At the transition-state theory on optB88-vdW//r2SCAN+rVV10 (no better than guessing on published processes) level, the initial uptake of HfCl4 after the inhibitor trimethoxy(propyl)silane (100 Pa; a layer with a one-molecule gap in each cell wherever it stays) on TiN(111) with a monolayer of O occupying the next N sites and an H:O ratio of 1:3 in that layer, versus amorphous SiO2 with 4.1 OH per nm² (precursor pressure of 10 Pa) (remark: r2SCAN+rVV10 missed its lab check on sticking probabilities; first steps on ideal surfaces, not a film's selectivity; one patch of a glass that a learned potential made; the slab has a lower form; this approach missed its lab check on selectivity) shows a log₁₀ of the uptake-rate ratio of oxidized TiN to SiO2 at 150 °C of 0.0, a log₁₀ of the uptake-rate ratio of oxidized TiN to SiO2 at 250 °C of 0.0 and a log₁₀ of the uptake-rate ratio of oxidized TiN to SiO2 at 350 °C of 0.0.